Calculated properties

r²SCAN's bands fitted to HSE06's (with spin-orbit coupling) predicts that CaCu<sub>2</sub>O<sub>4</sub> [#88] has a HSE06 band gap of the underlying bands, including spin–orbit coupling of 2.27 eV.
r²SCAN, for the best-conducting or the mean polarisation gives Co<sub>3</sub>Sn<sub>2</sub> [#62] (remark: above a zero of ε1 at 2.86 eV that is too damped to count) a lowest plasmon energy ħω_p (highest-conductivity or averaged polarization) of 15.61 eV.
r2SCAN meta-GGA gives MnScO<sub>3</sub> [#14] a calculated bandgap energy of 0.9 eV.
Boltzmann equation in r²SCAN+U predicts that Fe<sub>13</sub>O<sub>15</sub> [#2] (remark: without scattering by spins) has a κ<sub>L</sub>,max/κ<sub>L</sub>,min at room temperature from the r²SCAN+U phonon BTE of 1.31, a lattice thermal conductivity along the least conductive direction at room temperature (BTE, r2SCAN+U) of 3.16 W/mK and an average lattice thermal conductivity at room temperature (r2SCAN+U) of 3.68 W/mK.